crystal	space group	case	theory	remark	surface energy [J/m2]	measured
PdNiSi<sub>2</sub>	Pmn2<sub>1</sub>	(010) surface plane, 16.1 Å thick layer	PBEsol	-	1.94	-
HfPtSi	F-43m	(110) surface, 10.8 Å film	PBE	-	2.06	-
2H-gold	-	(10-10) surface plane, 15.1 Å thick layer	PBE	-	0.71	Au (Fm-3m): mean surface energy 1.37 J/m² (measurement temperature uncertain)
V<sub>4</sub>GaS<sub>8</sub>	F-43m	(001) surface plane, 9.6 Å thick layer	PBEsol	-	0.39	-
B1 magnesium sulfide	-	(110) surface plane, 11.0 Å thick layer	PBE+D3(BJ)	doubtful: it includes the strain energy of another functional's geometry	1.36	-
TaW<sub>2</sub>	Fmmm	(001) surface plane, 20.2 Å thick layer	PBEsol	-	3.49	-
MgZnO<sub>2</sub>	P3m1	(11-20) surface plane, 8.2 Å thick layer	PBE	-	1.10	-
Ga<sub>2</sub>AlP<sub>2</sub>As	P3m1	(11-20) surface plane, 7.8 Å thick layer	PBEsol	-	0.83	-